Within DFT-r2SCAN, Zr2TiNi4As4 [Pm] is found to have an ωp of 1.22 eV, a Fermi velocity vF (rms) of 2.11 ×10⁵ m/s, a ρ0λ product of 74.7 ×10⁻¹⁶ Ω m², a minimum plasma frequency of 1.03 eV, a maximum Drude plasma frequency of 1.32 eV and a ρλ along the most favorable axis of 62.5 ×10⁻¹⁶ Ω m².

Within DFT-r2SCAN, Ca8MgN4 [I4/m] is found to have a 2p-projected electron count per N site in the occupied bands of 4.9 and a N 2p-band center vs. EF (occupied states) of -2.30 eV.

Within DFT-r2SCAN, LiNbTe3O12 [P2] is found to have an electron density-of-states effective mass of 0.60 mₑ, an effective density of states in the conduction band at 300 K of 1.2e+19 per cm³, a splitting between the lowest and second-lowest conduction bands of 1.04 eV, a hole effective mass of 3.2 mₑ, a hole DOS effective mass of 3.0 mₑ and an effective DOS Nv (T = 300 K) of 1.3e+20 per cm³.

Within DFT-r2SCAN, Ba3Sr4Au4 [Immm] is found to have an elastic constant C44 of 5.3 GPa, an elastic constant C55 of 8.5 GPa and an elastic constant C66 of 12.0 GPa.